Calculated properties

r²SCAN+rVV10 predicts that Sr3Te2Se (Immm) has a mean electron effective mass of 0.38 m_e. r2SCAN predicts that TlCrS₂ (P2₁/m, #11) has a sizes of spin moments (with spin-orbit coupling, Cr) of 2.72 μB. r²SCAN+U gives Ni₂Co(PO₄)₂ (P2₁, #4) a calculated least direct gap slope with log volume of 0.83 eV, a log moment slope with log volume of 0.04 and a hydrostatic bulk modulus of 105 GPa. r2SCAN gives Pd₈Si₂Se (C2/m, #12) a field gradient Vzz (Si) of 0.71 ×10²¹ V/m², a field gradient's asymmetry (Si) of 0.97, a field gradient Vzz (Se) of -3.09 ×10²¹ V/m² and a field gradient's asymmetry (Se) of 0.65.